Q: What does HSE06 on r2SCAN geometries give for a Zn atom (bonded to 4 O; 3.88 Å from the defect) at an O vacancy with one H 3.9 Å away (charge -1; as H on metal; the missing O was bonded to 3 Ga; the metals nearest to the vacant site are Ga at 1.3 Å, Ga at 1.5 Å, Zn at 1.8 Å, Zn at 3.2 Å and Zn at 3.3 Å) in non-crystalline Ga-Zn oxide of metal composition Ga:Zn = 1:1 (remark: such values missed their lab check; a learned potential made the glass; metals trap two of the electrons)?
A: The quadrupole coupling C_Q of ⁶⁷Zn is 23.1 MHz.

Task: estimate the r2SCAN+rVV10 result for the band of the antisymmetric W-O stretch of O bonded to Si and three W (the lower in wavenumber of 2 such; one mode per cell) at the reacting site after the step SiMe3(NMe2) → SiMe3* + NMe2* on W(110), with half a layer of O in threefold hollows (2×1) (1.1 nm² cell) (remark: not checked against measurements; the product may have lower forms).
Answer: infrared intensity (per cell, field normal to the surface) 0.0 km/mol

Q: What does r2SCAN+rVV10 give for the etch step NF3(g) → F (on 1 Ta) + NF2 (on 1 Ta) (NF3 breaking its N-F bond) on clean TaC(100) slab (1.29 nm² supercell) (remark: not checked against measurements; no saddle was found; the barrier from the intact adsorbed state is unknown)?
A: The activation barrier (from the start of the path) is 0.00 eV.

Q: What does HSE06 give for oxygen vacancy (V_O) in the vicinity of the GeO$_{2}$/Ge(001) interface (5.1 Å into the amorphous GeO2 from interface 2, total charge 0, reaction: Ge-Ge + a free H atom → Ge• + H-Ge, or a bridge of H) (remark: one path at one site in one model; the start is hardly a minimum; not checked against measurements)?
A: The forward barrier is 0.01 eV and the reaction energy (final less initial state) is -2.27 eV.

Q: What does LAK on r2SCAN geometries give for an O atom (bonded to 1 In and 2 Ga; 2.73 Å from the defect) at interstitial H (charge -1; as H on metal; nearest metals Ga at 1.6 Å, In at 2.0 Å, In at 3.3 Å, Ga at 3.4 Å and Ga at 3.5 Å) in non-crystalline In-Ga oxide of metal composition In:Ga = 1:5 (remark: such values missed their lab check; a learned potential made the glass; usually not the lowest form at this charge; the sign means little, as η is near 1)?
A: The quadrupole coupling C_Q of ¹⁷O is 4.33 MHz.

Q: What does RPBE on rescaled r2SCAN geometries give for bromine trapped by the titanium vacancy in titanium trialuminide (space group I4/mmm) (Br coordinated by 3 Ti and 9 Al, one Al displaced from its site onto the Ti sublattice, vacancy formation energy included, Br from HBr with H$_{2}$ as by-product, removed Ti referenced to elemental Ti) (remark: not checked against measurements)?
A: The solution energy (without zero-point energy) is 4.26 eV and the solution energy (with zero-point energy from r2SCAN) is 4.26 eV.

Task: estimate the r2SCAN-D4//ωB97X-D3(BJ) result for the gas-phase ligand exchange WOF4 + In(CH3)3 → WO(CH3)F3 + In(CH3)2F (remark: not checked against measurements).
Answer: reaction enthalpy at 298 K 18.9 kJ/mol

Task: estimate the r2SCAN+rVV10 result for the reaction O-H* + InMe3 → O-InMe2* + CH4 (first ligand exchange) on hydroxylated m-ZrO$_{2}$($\bar{1}$11) (2.3 terminal OH, 2.3 bridging OH and 2.3 H$_{2}$O per nm²) (1.33 nm² supercell) (remark: this method missed its lab check on barriers; other bonds change too).
Answer: activation barrier (from the adsorbed state) 0.61 eV and overall barrier (largest rise from any state to a later one, desorption included) 0.61 eV

Q: What does HSE06 give for F_O in amorphous In-Ga-Zn-O (In:Ga:Zn = 1:2:1) (at the position of a host O atom formerly bound to Ga (1.82 Å), Ga (1.85 Å) and Ga (2.09 Å)) (remark: a learned potential made the glass; not checked against measurements; one site in one model)?
A: The Fermi level, counted upwards from the conduction band minimum, at which the ion takes two electrons and parts into a neutral O vacancy and a distant ion (charge +1) is 0.29 eV.

Q: What does r2SCAN + T-matrix and Boltzmann transport give for Cl on the C site in 4H-carborundum (space group P6$_{3}$mc) (polytype 4H, site C_h, q = -1, carrier scattering excluded, direction-averaged) (remark: this method missed its lab check on dopants that give free carriers; the defect's scattering is probably a little low)?
A: The threshold defect concentration (lowering the lattice thermal conductivity at 300 K by 10%) is 4.9e+18 cm⁻³ and the threshold defect concentration (lowering the lattice thermal conductivity at 300 K by 50%) is 1e+20 cm⁻³.

Task: estimate the rev-vdW-DF2 result for the reaction Ir(EtCp)(cod)* → Ir(cyclo[CCH2CH2CHCHCH2CH2CH])(EtCp)* + H* on Ir(211) precovered with 7.7 NH per nm² (1.82 nm² cell, cod: 1,5-cyclooctadiene) (remark: this method missed its lab check on clean surfaces' barriers; any barrier to entering the layer is left out).
Answer: energy of the transition state relative to the gas-phase reactant -0.07 eV

Q: What does ωB97M-V/SMD//B3LYP-D4 give for the aqueous oxidation of the Si-Sb bond of Si(OH)3-SbH2 (a cluster model of antimony-doped silicon) by H2O2 (multistep oxidation in 1 M etchant with 3 extra explicit solvent waters) (remark: this method missed its lab check; the change with temperature is unreliable)?
A: The Gibbs energy barrier at 80 °C (largest rise from the reactants or any minimum reached first) is 114.1 kJ/mol and the log10 of the Eyring rate per bond in s⁻¹ (80 °C, 1 mol/L of etchant) is -4.0.

Q: What does HSE06 give for Si on B's site next to a vacancy of B in BN (space group F-43m) (charge 0, spin 1, about Cs symmetry, nucleus: B with 4 N at 1.51 to 1.58 Å, 4.1 Å from the atom with the most spin, mean of 2 alike) (remark: the sign means little, as η is near 1)?
A: The quadrupole coupling eQVzz/h of ¹¹B is 0.65 MHz and the field-gradient asymmetry η is 0.93.

Q: What does LAK on r2SCAN geometries give for an O atom (bonded to 1 In, 1 Ga and 2 Zn; 3.04 Å from the defect) at interstitial H (charge -1; as H on metal; nearest metals Zn at 1.7 Å, In at 1.8 Å, In at 2.8 Å, In at 2.8 Å and Ga at 3.4 Å) in a-In–Ga–Zn–O with cation ratio In:Ga:Zn = 3:1:2 (remark: such values missed their lab check; a learned potential made the glass; usually not the lowest form at this charge)?
A: The quadrupole coupling C_Q of ¹⁷O is -1.99 MHz.

Q: What does r2SCAN on HSE06 geometries give for Re on the Al site in corundum (aluminum(III) oxide) (charge +1, spin 3/2, about C3 symmetry, nucleus: Al with 6 O at 1.85 to 1.97 Å, 3.3 Å from the atom with the most spin, mean of 3 alike) (remark: the isotropic part lacks core polarization)?
A: The isotropic ²⁷Al hyperfine coupling a is 5.93 MHz and the axial ²⁷Al hyperfine coupling b (A∥ = a + 2b) is 0.79 MHz.

Q: What does RPBE give for a single O adatom on Zr(0001) (remark: the same calculation in r2SCAN+rVV10 missed its lab check on barriers; the program warned about an electronic state; the slab's magnetism may be an artefact)?
A: The hopping diffusion barrier in the easiest direction is 0.748 eV.